Computed values

Q: What does r²SCAN give for an In atom (bonded to 5 O and 1 H; to 6 O without the defect; 2.29 Å from the defect) at an O vacancy holding two H (charge +2; as one H on metal and a hydroxyl; the missing O was bonded to 3 In; nearest metals In at 2.0 Å, In at 2.3 Å, In at 2.7 Å, Zn at 2.8 Å and In at 3.5 Å) in indium zinc oxide (amorphous, 5 In per 1 Zn) (remark: not checked against measurements; a learned potential made the glass; without the cell's charged background, about 0.2 eV higher per unit of positive charge; with the core hole its sign may differ)?
A: The initial-state In 1s core-level binding energy shift relative to the In average in the defect-free film is 0.34 eV and the initial-state ΔBE(In 1s) vs. the same atom without the defect is 0.89 eV.

Q: What does r2SCAN+rVV10 give for the reaction H* + H* → H2(g) (recombinative desorption) at two bonded surface atoms (Ga-H and N-H) on clean GaN(10-10) but for one Mg atom in the closest like top site not directly bonded to the site (1.32 nm² cell) (remark: this method missed its lab check on barriers)?
A: The E_a is 2.33 eV and the ΔE‡_rev (adsorbed products) is 0.70 eV.

Task: estimate the PBEsol ΔSCF on r2SCAN+rVV10 geometries result for a C atom (bonded to 3 H and C; one of 6 alike) of intact adsorbed SiH2(NHtBu)2 on dried amorphous SiO2, with strained, exposed Si and 1.4 free OH per nm² (coverage 0.69 per nm²) (remark: its lab check passed, but had no case like this; one small patch, and a learned potential made the glass; the surface is metastable, as it has a lower form).
Answer: C 1s BE (vs. E_vac of the adsorbate-free surface, one-point calibration to experiment) 290.77 eV

Task: estimate the r2SCAN+rVV10 result for the band of the Hf-N stretch of NH bonded to Hf and Si (one mode per cell) at the reacting site after the step N-H* + HfCl4 → N-HfCl3* + HCl on Si(100)-2×1 saturated with one NH2 and one H per dimer (NH2 groups aligned on one side of the row) (1.2 nm² cell) (remark: the product may have lower forms).
Answer: d_avg of the bonds involved in the stretching mode 2.000 Å, interatomic force constant along the bond axis, from the Cartesian Hessian 17.6 eV/Å² and proportion of the band due to the named motion 72 %

Q: What does PBEsol on HSE06 geometries give for the Mg–O complex (Mg_Si–O_C) in 4H-silicon carbide (4H polytype, charge +1, spin 1/2, on the hexagonal site of C and the quasi-cubic site of Si, about C1 symmetry)?
A: The total spin-up minus spin-down population of the C atoms is 0.88 electrons, the total spin-up minus spin-down population of the Mg atoms is 0.04 electrons, the total spin-up minus spin-down population of the O atoms is 0.00 electrons and the total spin-up minus spin-down population of the Si atoms is 0.07 electrons.

Q: What does optB86b-vdW on r2SCAN geometries give for Ti diffusion via vacancies in cubic titanium carbide (No. 225) (self-diffusion, rich limits set by the pure elements or spontaneous vacancies, ignoring other compounds) (remark: the same calculation in r2SCAN missed its lab check; a lower path may be missing; diffusion in real samples may be far faster)?
A: The E_a for diffusion, equilibrium c_v, Ti-rich is 9.89 eV and the E_a for diffusion, equilibrium c_v, C-rich is 9.02 eV.

Task: estimate the PBEsol ΔSCF on r2SCAN+rVV10 geometries result for a C atom (bonded to 2 H, C and S) of intact adsorbed EtSH on bare Ta(110) (coverage 0.81 per nm²) (remark: its lab check passed, but had no case like this; at best metastable, as a reacted form is lower).
Answer: C 1s core-level binding energy relative to E_F (calibrated against one experimental peak) 284.92 eV

Task: estimate the r2SCAN ΔSCF on r2SCAN+rVV10 geometries result for a Ti atom (bonded to 4 I, and to O of the surface) of intact adsorbed TiI4 on hydroxylated monoclinic HfO2 (-111) facet with 2.3 terminal OH and 2.3 μ-OH groups per nm² (coverage 0.76 per nm²) (remark: not checked against measurements; a bond of the surface opens; less sure for a transition metal in a compound).
Answer: initial-state part of the Ti 2p3/2 shift (relative to Ti bonded to 4 I in gaseous titanium tetraiodide) 0.07 eV

Task: estimate the PBEsol result for a single adatom of Rh at a step of type A (square microfacet) on Zn(0001) (remark: the same calculation in r2SCAN+rVV10 missed its lab check on barriers; a lower site may have been missed; the adatom is metastable, as it's lower once it enters or rearranges the surface; the adatom is partly embedded, or the surface buckles under it).
Answer: barrier to adatom hopping along the ascending step edge, on the lower terrace side 0.020 eV

Task: estimate the r2SCAN+rVV10 with HSE06 band edges + a hydrogenic model with r2SCAN's band mass result for an interstitial K atom in cubic In3AlAs4 (No. 215) (an ordered alloy) (remark: a lower state may be missing; spin-orbit coupling matters here, and is left out).
Answer: (+/0) level relative to the valence band maximum 1.03 eV and donor ionization energy (+/0) 0.00 eV

Task: estimate the r²SCAN result for an interstitial Au atom in cubic calcium fluoride (remark: the spin is unsure; a lower state may be missing; the guest may have taken a host atom's site).
Answer: unpaired-electron count n_unp at a net charge of +3 0.0, unpaired-electron count n_unp at a net charge of +2 1, unpaired-electron count n_unp at a net charge of -1 0.0 and Au local moment for q = +2 (PAW sphere) 0.63 μ_B

Q: What does transition-state theory on rev-vdW-DF2//r2SCAN+rVV10 give for the reaction TiCl4 → TiCl3* + Cl* (dissociative adsorption) on bare GaAs(110) (1.35 nm² cell) (remark: r2SCAN+rVV10 missed its lab check on barriers)?
A: The log10 of the rate constant in s⁻¹ from the adsorbed state at 100 °C is 10.0, the log10 of the rate constant in s⁻¹ from the adsorbed state at 200 °C is 10.6, the log10 of the rate constant in s⁻¹ from the adsorbed state at 300 °C is 11.0 and the log10 of the rate constant in s⁻¹ from the adsorbed state at 400 °C is 11.3.

Q: What does harmonic transition-state theory on rev-vdW-DF2 give for the reaction Mo(cyclo[CCHCHCHCH])(Cp)* → Mo(Cp)* + cyclo[CCHCHCHCH]* on Mo/N-terminated β-Mo2N(001) (remark: this method missed its lab check on barriers; an adsorbate's ring lies on the surface, and has nearly left its metal; the saddle has no imaginary mode on a rigid slab; the barrier may be too low, as DFT didn't follow the whole path; the barrier may be far too high, as the path may not begin at the reactant's lowest pose)?
A: The lg(k_fwd/s⁻¹) at 200 °C is -0.9, the lg(k_fwd/s⁻¹) at 300 °C is 1.7 and the lg(k_fwd/s⁻¹) at 400 °C is 3.5.

Q: What does DD-r2SCAN give for the Mg–H complex (Mg_C–H_i) in cubic diamond (carbon) (net spin 2 μB at charge +1 and 1 μB at charge 0) (remark: such values missed their lab check)?
A: The vertical emission energy for radiative electron capture at charge state +1 is 4.09 eV, the vertical defect-to-conduction-band transition energy, initial charge 0 is 4.46 eV, the photon energy of vertical emission on hole capture at charge 0, if radiative is 1.13 eV and the vertical absorption energy for exciting a valence band electron to the defect at charge +1 is 1.50 eV.

Q: What does PBEsol ΔSCF on r2SCAN+rVV10 geometries give for a Cl atom (in ClMoO2; bonded to Mo, and to Y of the surface) of reacted MoO2Cl2 (split into ClMoO2 (on O and Y) and Cl (on Y)) on hydroxylated (111) surface of bixbyite-type Y2O3 with a bridging OH coverage of 3.1 nm⁻² (coverage 0.52 per nm²) (remark: not checked against measurements; other products may be lower)?
A: The Cl 2p3/2 BE shift (reference: Cl attached to Mo in MoO2Cl2 vapor) is -3.92 eV.

Task: estimate the r2SCAN+rVV10 result for a rutile TiO2 supercell (12 formula units) with 4 Zn and 8 Ta substituting for Ti atoms (lowest arrangement found, stress-free, space group P42/mnm, the ideal rutile cell's axes a ≤ b) (remark: not checked against measurements).
Answer: a-axis lattice constant 4.726 Å, cell parameter along the b axis 4.726 Å, c 3.061 Å and V_cell/Z 34.19 Å^3

Q: What does PBEsol on rescaled r2SCAN geometries give for the interstitial-substitutional O-S pair (S on the Ru site) in hexagonal ruthenium (No. 194) (96-site supercell) (remark: not checked against measurements; the interaction reaches far, so further shells and periodic images may matter)?
A: The E_b of the most stable configuration found (E_b > 0 for attraction) is 1.344 eV.

Task: estimate the r2SCAN+rVV10//rev-vdW-DF2 result for CCO adsorbed on Rh(111) precovered with 3.0 CHC per nm² (1.01 nm² cell) (remark: the same calculation in rev-vdW-DF2 missed its lab check on clean surfaces; the slab's lower magnetic state isn't used).
Answer: formation energy relative to CH4(g), H2O(g) and H2(g) 3.28 eV and change in adsorption energy relative to the clean surface (positive = weaker binding) 0.15 eV

Task: estimate the RPBE//r2SCAN+rVV10 result for the reaction AsHC(CH3)3* → AsH* + H* + CH2C(CH3)2(g) (β-hydride elimination; the group's β H atom goes to a surface Ge atom that is two bonds from its site) at the two atoms of one dimer (Ge-AsHC(CH3)3 and Ge-H) on clean Ge(001)-(2×1) apart from the reaction site (2.56 nm² cell) (remark: not checked against measurements; a lower path may exist).
Answer: E_a 2.10 eV and ΔE‡_rev (adsorbed products) 1.47 eV

Q: What does HSE06 give for the Mg–H complex (Mg_Hf–H_i) in HZO (No. 7) (polar orthorhombic phase, Hf and Zr in alternate (001) planes, charge 0, spin 1/2, about C1 symmetry, nucleus: Mg with 7 O at 2.06 to 2.36 Å and 1 H at 2.14 Å, part of the defect, 2.1 Å from the atom with the most spin) (remark: this charge is never the stable one)?
A: The e²qQ/h for ²⁵Mg is 7.08 MHz, the quadrupolar asymmetry parameter η_Q is 0.35, the net spin within the atom's Voronoi cell is -0.005 electrons, the integrated s spin density inside the atomic PAW sphere is -0.001 electrons, the l = 1 component of the spin population in the atom's PAW sphere is -0.001 electrons and the integrated d spin density inside the atomic PAW sphere is -0.001 electrons.

Task: estimate the rev-vdW-DF2 result for an ordered monolayer of the carboxylic acid C11H5F17O2 (R-COOH → RCOO* + ½ H2, R = 1H,1H,2H,2H-perfluorodecyl) on bare W(110) (2.36 molecules per nm², 1 per cell) (remark: not checked against measurements; a carboxylate has bent over, and binds through its carbon too).
Answer: reaction energy per molecule relative to the uncoated surface and gas-phase molecules (negative = favorable) -2.84 eV and area-normalised energy of reaction between the uncoated substrate and the vapour (negative when exothermic) -6.7 eV/nm²

Task: estimate the ωB97X-D3(BJ) result for gaseous AlH(CH3)F.
Answer: μ_tot 1.88 D

Q: What does r2SCAN+rVV10//rev-vdW-DF2 give for the surface reaction CH3OH_ads → CH3O_ads + H_ads on Mo(110) with 3.6 × 10¹⁴ cm⁻² of preadsorbed PF3 (1.12 nm² cell) (remark: the same calculation in rev-vdW-DF2 missed its lab check on clean surfaces' barriers)?
A: The activation barrier relative to the adsorbed reactant is 0.51 eV, the reverse barrier referenced to the products adsorbed separately is 1.97 eV and the TS energy shift, covered minus clean surface, gas-referenced is -0.08 eV.

Task: estimate the result of a collision-limit estimate on PBE0-D3(BJ) for the gas-phase reaction Ru(CO)4(py) → Ru(CO)4 + pyridine (py: pyridine) (remark: not checked against measurements).
Answer: log10 of the upper limit to the high-pressure-limit rate constant (s⁻¹) at 200 °C 6.9

Task: estimate the ωB97M-V/C-PCM//B3LYP-D4 result for the oxidation by aqueous H2SO5 of the Si–Si bond in silicon modeled as a SiH(SiH3)(OH)–SiH3 cluster (3 further explicit waters, etchant at 1 mol/L, its parts already together, multistep oxidation) (remark: this method missed its lab check; probably too high, as this functional overestimates saddles with a long O-O bond).
Answer: Gibbs free energy of activation ΔG‡ at 25 °C for the greatest climb from the reactants or any previously reached minimum 100.5 kJ/mol and common logarithm of the transition-state theory (TST) rate per bond per second with 1 molar pre-associated etchant at 25 °C -4.8

Q: What does r²SCAN give for an Ni atom dissolved interstitially in amorphous Si4O5N2 (charge +2, Fermi level at mid-gap, mean over cells' lowest sites) (remark: not checked against measurements; a learned potential made the glass)?
A: The E_sol (ref. bulk Ni) is 3.66 eV and the E_sol (ref. free Ni atom) is -0.94 eV.

Q: What does HSE06 ΔSCF on r2SCAN geometries give for a Zn atom (neighbours O at 1.96, 1.96, 2.02 and 2.04 Å; nearest metal Zn at 3.10 Å; 2.66 Å from the defect) at interstitial H (charge +1; as a hydroxyl; nearest metals Zn at 2.4 Å, Zn at 2.4 Å, Zn at 2.5 Å, Zn at 2.6 Å and Zn at 2.7 Å) in indium zinc oxide (amorphous, 1 In per 5 Zn) (remark: not checked against measurements; a learned potential made the glass; includes a lasting rearrangement of the glass; without the cell's charged background, about 0.2 eV higher per unit of positive charge)?
A: The XPS chemical shift ΔE_b of the Zn 2p level relative to its mean in the defect-free film is -0.38 eV.

Task: estimate the HSE06 result for an interstitial Mo atom in α-quartz germanium dioxide (No. 152) (remark: a lower state may be missing; less sure for a partly filled d or f shell; the host's gap may be too narrow; this method missed its lab check).
Answer: donor ionization energy (+/0) 1.54 eV, (0/−) level's depth below the conduction band minimum 0.77 eV and (−/2−) level's depth below the conduction band minimum 0.48 eV

Q: What does r2SCAN+rVV10 give for the reaction O-H* + (O)2SiH2* → (O)3SiH* + H2 (later ligand exchange; following O-H* + SiH2Cl2 → O-SiH2Cl* + HCl and then O-H* + O-SiH2Cl* → (O)2SiH2* + HCl; the grafted Si is bonded to two O of the surface) on hydroxylated Al2O3(0001) of the α phase, with 15.3 bridging OH groups per nm² (1.37 nm² cell)?
A: The H–H separation in the transition state (bond formed in the reaction) is 1.63 Å, the TS bond length of the new Si-O bond is 1.77 Å, the saddle-point distance R(O···H) of the bond broken in the reaction is 0.99 Å, the saddle-point distance R(Si···H) of the bond broken in the reaction is 1.58 Å and the TS imaginary frequency (lower bound) is 532 cm-1.

Task: estimate the LAK on r2SCAN geometries result for an O atom (bonded to 2 Ga and 1 Zn; 3.23 Å from the defect) at interstitial H (charge -1; as a hydroxyl; nearest metals Zn at 2.2 Å, Zn at 2.4 Å, Ga at 2.5 Å, Ga at 3.0 Å and Ga at 3.0 Å) in gallium zinc oxide (amorphous, 1 Ga per 1 Zn) (remark: such values missed their lab check; a learned potential made the glass; metals trap two of the electrons; includes a lasting rearrangement of the glass).
Answer: nuclear quadrupole coupling constant C_Q of ¹⁷O 4.41 MHz

Q: What does ωB97M-V//ωB97X-D3(BJ) give for the gas-phase dissociative ionization e⁻ + SiH3(SMe) → SiH3 + SMe⁺ (rearranged) + 2 e⁻ (remark: not checked against measurements)?
A: The thermodynamic threshold energy at 0 K is 11.47 eV.

Q: What does HSE06 give for N_O near the a-Al2O3/a-InGaZnO4 interface (2.6 Å into the amorphous Al2O3 from interface 2, at a site bonded to 2 Al) (remark: one site in one model; not converged with the cell's size; its depth differs with its charge; this method missed its lab check)?
A: The defect effective U parameter centered on charge state +2 is 0.81 eV and the defect effective U parameter centered on charge state +1 is 0.63 eV.